{"formula": "monoclinic Ti₂O(PO₄)₂·H₂O", "sg": "P2₁, no. 4", "xc": "HSE06", "theoretical electronic band gap [eV]": 4.67}
{"formula": "orthorhombic ordered ZrBr₁.₅Cl₀.₅", "sg": "Pmn2₁, no. 31", "xc": "r²SCAN+rVV10", "mh* (DOS) [m_e]": 1.7, "effective density of states in the valence band at 300 K [per cm³]": 5.5e+19, "energy separation ΔE to the next valence band [eV]": 0.06}
{"formula": "orthorhombic rubidium barium protactinium oxide (RbBa₂PaO₅)", "sg": "Immm, no. 71", "xc": "r2SCAN", "average Rb Bader charge [e]": 0.85, "average Ba Bader charge [e]": 1.53, "average Pa Bader charge [e]": 2.87, "average O Bader charge [e]": -1.36}
{"formula": "monoclinic niobium chloride (NbCl₅)", "sg": "P2₁/c, no. 14", "xc": "r²SCAN+rVV10", "band gap pressure coefficient [meV/GPa]": -54.4, "theoretical volumetric deformation potential of the energy gap [eV]": 0.67, "theoretical hydrostatic deformation potential of the lowest direct gap (dE/d ln V) [eV]": 0.51, "bulk modulus B [GPa]": 12.3}
{"formula": "triclinic cobalt iridium selenide (CoIrSe₆)", "sg": "P1̄, no. 2", "xc": "r2SCAN", "Vzz(Co) [×10²¹ V/m²]": -3.25, "ηQ(Co)": 0.86, "Co quadrupolar coupling magnitude [MHz]": 33.0, "highest-frequency Co NQR line [MHz]": 6.51}
{"formula": "orthorhombic indium gallium sulfide (InGa₄S₇)", "sg": "Pmn2₁, no. 31", "xc": "r²SCAN+rVV10", "net magnetic moment μ [μ_B/atom]": 0.00}
{"formula": "tetragonal intermetallic LaZrTiIr₂", "sg": "I4̄m2, no. 119", "xc": "r2SCAN", "average La Bader charge [e]": 1.48, "average Zr Bader charge [e]": 1.44, "average Ti Bader charge [e]": 1.32, "average Ir Bader charge [e]": -2.12}
{"formula": "monoclinic La₆SbAs₂S₃", "sg": "C2/m, no. 12", "xc": "r²SCAN+rVV10", "resistivity–mean free path product along the worst axis [×10⁻¹⁶ Ω m²]": 27.0}
{"formula": "orthorhombic Sc₃AsP", "sg": "Pmmn, no. 59", "xc": "r2SCAN", "distance between the nearest scandium and phosphorus atoms [Å]": 2.59, "distance between the nearest scandium and arsenic atoms [Å]": 2.71}
{"formula": "tetragonal barium platinum boride (BaPt₄B₄)", "sg": "I4/m, no. 87", "xc": "r2SCAN", "DOS at the Fermi level [per eV per atom]": 0.19}
{"formula": "hexagonal cesium gold chloride (CsAuCl₂)", "sg": "P6₃/mmc, no. 194", "xc": "r²SCAN+rVV10", "electron effective mass mn* (density of states) [m_e]": 0.85, "300 K effective density of conduction-band states NC [per cm³]": 2e+19, "E_CB2 − E_CB1 [eV]": 0.57, "valence-band hole effective mass [m_e]": 3.0, "mh* (DOS) [m_e]": 7.0, "effective density of states in the valence band at 300 K [per cm³]": 4.6e+20}
{"formula": "InSiAs", "sg": "Imm2", "xc": "r²SCAN+rVV10 shifted to the HSE06 gap", "refractive index n along [100] at λ = 589 nm": 4.04, "refractive index for 589 nm light polarised parallel to the b-axis": 4.57, "refractive index along the c axis at 589 nm": 4.29}
{"formula": "orthorhombic intermetallic Y₂RhPdGa₄", "sg": "Amm2, no. 38", "xc": "r2SCAN", "DOS at the Fermi level [per eV per atom]": 0.51}
{"formula": "tetragonal chromium nitride (CrN)", "sg": "I4/m, no. 87", "xc": "r2SCAN", "mean Bader basin volume V_Bader of Cr [Å3]": 9.5, "mean Bader basin volume V_Bader of N [Å3]": 14.2}
{"formula": "tetragonal K₄InBr₄Cl", "sg": "I4/m, no. 87", "xc": "r²SCAN+rVV10", "mean Bader basin volume V_Bader of K [Å3]": 21.8, "mean Bader basin volume V_Bader of In [Å3]": 32.3, "mean Bader basin volume V_Bader of Br [Å3]": 45.9, "mean Bader basin volume V_Bader of Cl [Å3]": 38.6}
{"formula": "trigonal zirconium copper arsenide (ZrCu₂As₂)", "sg": "P3̄m1, no. 164", "xc": "r2SCAN", "bulk modulus B [GPa]": 119}